Calculated properties

In6P5As (space group Cm, no. 8) was studied in DFT (PBE), where its ⟨d_NN⟩ (In site, 4-fold coordination) equals 2.680 Å. Within DFT-LDA, ordered Sc0.5In0.5N (space group Cm, no. 8) is found to have a ⟨d_NN⟩ (In site, 4-fold coordination) of 2.133 Å. InAl2As2Sb (space group Cm, no. 8) was studied in DFT (PBE), where its ⟨d_NN⟩ (In site, 4-fold coordination) equals 2.718 Å. Within DFT (PBEsol), MgIn2S2Se2 (space group C2, no. 5) is found to have a ⟨d_NN⟩ (In site, 4-fold coordination) of 2.536 Å. InTaN2O (space group C2/m, no. 12) was studied in DFT (PBEsol), where its ⟨d_NN⟩ (In site, 4-fold coordination) equals 2.263 Å. Mg3Zn3In4N8 (space group C2) was studied in r2SCAN meta-GGA, where its ⟨d_NN⟩ (In site, 4-fold coordination) equals 2.200 Å. Within DFT (PBEsol), In6P2As3Sb (space group Cm, no. 8) is found to have a ⟨d_NN⟩ (In site, 4-fold coordination) of 2.638 Å. GaIn3PSb2As (space group Pm, no. 6) was studied in r2SCAN meta-GGA, where its ⟨d_NN⟩ (In site, 4-fold coordination) equals 2.716 Å. ordered Ga1.5In0.5O3 (space group Cm, no. 8) was studied in DFT (PBE), where its ⟨d_NN⟩ (In site, 4-fold coordination) equals 2.032 Å. Within DFT (PBEsol), In7P4As2Sb (space group Cm, no. 8) is found to have a ⟨d_NN⟩ (In site, 4-fold coordination) of 2.613 Å.